Computed values

S1 Te4 (space group C2); r2SCAN+rVV10; total magnetic moment per atom 0.00 μ_B/atom
As1 Ca2 Hg1 P1 (space group Cmc2$_1$); r2SCAN; total magnetic moment per atom 0.00 μ_B/atom
Bi1 Mg1 O8 Sb1 Te1 (space group C2); r2SCAN; total magnetic moment per atom 0.00 μ_B/atom
ordered Hf$_{0.5}$Ti$_{0.5}$TaRe$_2$ (space group P4/mmm); r2SCAN; total magnetic moment per atom 0.00 μ_B/atom
Ge3 Te2 (space group P$\bar{3}$m1); r2SCAN+rVV10; total magnetic moment per atom 0.00 μ_B/atom
B2AsP (space group Pna21); HSE06; total magnetic moment per atom 0.00 μ_B/atom
InTh4S3 (space group Pm-3m); r2SCAN; total magnetic moment per atom 0.00 μ_B/atom
Ca9 I8 O16 Si4 Sn3 (space group P1); r2SCAN+rVV10; total magnetic moment per atom 0.00 μ_B/atom
Hf3 Se4 (space group P6$_3$/m); r2SCAN; total magnetic moment per atom 0.00 μ_B/atom
Hf1 Mo1 (space group Pm$\bar{3}$m); r2SCAN; total magnetic moment per atom 0.00 μ_B/atom
Ba1 F10 Mg3 Pb1 (space group C2/m); r2SCAN; total magnetic moment per atom 0.00 μ_B/atom
Al1 Be2 Cl8 Ge4 Li1 S8 (space group Cc); r2SCAN; total magnetic moment per atom 0.00 μ_B/atom
Na1 S4 Sc3 (space group Cmmm); r2SCAN+rVV10; total magnetic moment per atom 0.00 μ_B/atom
Ag3 S4 Ta1 (space group Pmn2$_1$); r2SCAN+rVV10; total magnetic moment per atom 0.00 μ_B/atom
ZnNiMn2O6 (space group R3); r2SCAN+U; total magnetic moment per atom 0.40 μ_B/atom
Gd1 K1 Na1 S4 Sc1 (space group P2$_1$/m); r2SCAN (remark: the magnetic order is undecided); total magnetic moment per atom 0.88 μ_B/atom
Mo1 N1 Nb1 (space group P4/nmm); r2SCAN; total magnetic moment per atom 0.00 μ_B/atom
Mg7 Ni1 O8 (space group R$\bar{3}$m); r2SCAN+U (remark: the magnetic order is undecided); total magnetic moment per atom 0.12 μ_B/atom
Cu1 K1 O4 Rh2 (space group P$\bar{3}$m1); r2SCAN+U; total magnetic moment per atom 0.00 μ_B/atom
Ag4 Ca3 I10 (space group C2/m); r2SCAN; total magnetic moment per atom 0.00 μ_B/atom
YSb (space group F-43m); r2SCAN+rVV10; total magnetic moment per atom 0.00 μ_B/atom
gadolinium disilicate (space group C2/m); r2SCAN; total magnetic moment per atom 0.00 μ_B/atom
ordered CdSe$_{0.5}$S$_{0.5}$ (space group I$\bar{4}$2d); HSE06; total magnetic moment per atom 0.00 μ_B/atom
Be1 In4 S8 Zn1 (space group F$\bar{4}$3m); r2SCAN; total magnetic moment per atom 0.00 μ_B/atom